Simulation summary

According to DFT (PBE), Co3NiFe4 (space group #229) has an a-axis length of 5.694 Å. According to DFT (PBEsol), Pd on the Co site (site 3 of 4) in Fe3Co4 (space group #107) (dopant: Pd, 12.5%) has a DOS within ~0.4 eV of E_F of 0.996 states/eV per atom, a near-E_F spin polarization of -60.03 %, a M_tot per cell of 28.26 μ_B and a largest atomic spin magnetic moment of 2.661 μ_B. At the PBE+D3 level, a (100)-oriented Al3PAs2 surface (space group #119) (9.9-Å-thick slab) shows an electron affinity of 4.62 eV. At the rev-vdW-DF2 level, a neutral vacant Mo site in SnMoS4 (space group #187) (+2.4% biaxial strain in the (0001) plane, 24-atom supercell) shows an average nearest-neighbor outward relaxation at the defect site of 0.152 Å and a largest displacement of a host atom of 0.171 Å. According to DFT (LDA), beta-Al2TiO5 (space group #63) has an electron band mass of 2.27 mₑ. According to r2SCAN+D3(BJ), a neutral Cd-on-Zn antisite in Zn3CdCl8 (space group R-3m) (24-atom cell) has an average nearest-neighbor outward relaxation at the defect site of 0.128 Å and a largest displacement of a host atom of 0.140 Å. According to DFT (PBE), Zr2Ti2NbN5 (space group #12) has a formation energy of -1.58 eV per atom. At the DFT (LDA) level, the neutral C self-interstitial in rhombohedral graphite (C) (32-atom cell, chemical potentials of the pure elements) (remark: doubtful: it includes the strain energy of another functional's geometry) shows a defect formation energy of 6.35 eV. According to DFT (PBEsol), a neutral vacant Pt site in MnPtFe6 (space group #123) (32-atom supercell) (remark: doubtful) has an average nearest-neighbor outward relaxation at the defect site of -0.075 Å and a largest displacement of a host atom of 0.173 Å. At the DFT (r2SCAN) level, a neutral vacant Ga site in GaAl3As3Sb (space group #160) (32-atom cell, chemical potentials of the pure elements) shows a defect formation energy of 3.46 eV. According to PBE+U, a slab model of the (010) surface of CaSb2 (thickness ≈ 9 Å) has a WF of 3.78 eV. According to DFT (PBEsol), Si on the Al site in RuCuAl2 (space group #123) (substitution level 1/16) has an a-axis length of 3.032 Å, a unit cell dimension c of 5.648 Å, a mean dopant–neighbour distance over the 14 closest atoms of 2.721 Å and a volume change per atom of -0.523 %. According to DFT (r2SCAN), a slab model of the (110) surface of CoSi2 (~9 Å thick, outermost Si replaced by W) has a net magnetization of 0.22 μ_B/atom. According to DFT (r2SCAN), Nb3Rh (space group #223) has a DOS within ~0.4 eV of E_F of 0.785 states/eV per atom. According to PET-OMAD-S (machine-learned potential), ScInAlN3 (space group #156) has a cell volume per atom of 10.7 A^3/atom. According to DFT (PBE), a (100)-oriented Ni6SiSe2 surface (space group #107) (3.5-Å-thick slab) has a WF of 4.43 eV.